HSE06 predicts that Ge on Zr's site next to Si on Zr's site in monoclinic ZrO2 in P21/c (charge +1, spin 1/2, about C1 symmetry, nucleus: Zr with 7 O at 2.04 to 2.27 Å, 2.25 Å from the atom with the most spin) (remark: the isotropic part lacks core polarization) has a ⁹¹Zr anisotropic hyperfine coupling constant b (A∥ = a + 2b) of 0.28 MHz.